First-principles data

## PtSrGe [P2₁3]
PBEsol results
theoretical band gap: 0.00 eV

## Mg₆Ba₆As₅PH₆ [P31m]
HSE06 results
volumetric mass density: 4.326 g/cm3
mean nearest-neighbour distance: 2.275 Å
a: 7.766 Å
c: 10.15 Å
avg. distance from As to its 3 NNs: 2.631 Å
avg. distance from P to its 3 NNs: 2.567 Å

## Ga₂In₄B₂As₇N [Cm], pair in the middle configuration
SCAN+rVV10 results
remark: doubtful: it includes the strain energy of another functional's geometry
pair binding energy (negative = bound): -1.331 eV

## NaK₃P₂O₆F₂ [P3̄m1], neutral F vacancy defect, supercell size: 42 atoms
PBEsol results
total magnetic moment per cell: 1 Bohr magnetons
maximum local spin moment: 0.102 Bohr magnetons

## La2CoGe2 [C2/m], Y substituting for La (11-fold site), 1 in 12
r2SCAN+SOC results
electronic density of states near the Fermi level (within about 0.4 eV): 0.736 states/eV per atom

## Fr2PdBr6 [Fm-3m], neutral Br vacancy, 36-atom cell
r2SCAN+D3(BJ)-ATM results
theoretical maximum gap around the Fermi energy: 0.487 eV
theoretical energy gap between occupied and unoccupied states: 0.487 eV

## WNbTa₂C₃ [R3m], (112̄0) slab, d_slab = 7.7 Å
PBEsol results
electron work function: 4.11 eV

## ScK₃H₄F₂ [P1̄]
HSE06 results
theoretical band gap: 4.28 eV

## Ta₂CN [Cmc2₁], (110) slab, d_slab = 4.1 Å
r2SCAN+rVV10 results
surface energy σ: 3.13 J m-2

## In₂S₃ [R3̄c], (101̄0) slab, d_slab = 7.6 Å
PBEsol+D3(BJ) results
remark: doubtful: it includes the strain energy of another functional's geometry
surface energy σ: 0.71 J m-2

## ZrNiGeAs [P4/nmm]
MACE-MPA-0 (machine-learned potential) results
enthalpy of formation: -0.68 eV/atom

## Sb₂Si₂O₇ [C2/m]
HSE06 results
enthalpy of formation: -2.08 eV/atom

## InBP₂ [R3m]
PBEsol results
volume per atom: 17.8 Å³/atom

## AuAg₃Se₂ [R32], Cd substitutional on Ag, substituted fraction x = 1/12
PBEsol results
electronic density of states near the Fermi level (within about 0.4 eV): 0.173 states/eV per atom

## CrMoWC₃ [P3m1]
MACE-MPA-0 (machine-learned potential) results
enthalpy of formation: 0.00 eV/atom

## La4MnOSe6 [P63mc], Sr substituting for La (site 1 of 2), 1 in 8
r2SCAN results
a: 9.844 Å
c: 7.070 Å
avg. dopant–NN distance: 2.535 Å
volume change per atom: 0.157 %